Calculated properties

Calculations on rhombohedral Rb2SrSe2O8 (space group R-3m) with MACE-MPA-0 (machine-learned potential) yield an elastic constant C44 of 16.28 GPa, a Poisson's ratio (Hill average) of 0.360, a longitudinal speed of sound in a polycrystal of 3.313 km/s, a transverse speed of sound in a polycrystal of 1.551 km/s and an elastic Debye temperature of 201.1 K.

Calculations on rhombohedral ordered Mg0.2Zn0.8Se (space group R3m) with PET-MAD-S 1.6 (machine-learned potential) yield an elastic constant C44 of 22.25 GPa, a Poisson's ratio (Hill average) of 0.301, a longitudinal speed of sound in a polycrystal of 4.378 km/s, a transverse speed of sound in a polycrystal of 2.338 km/s and an elastic Debye temperature of 271.8 K.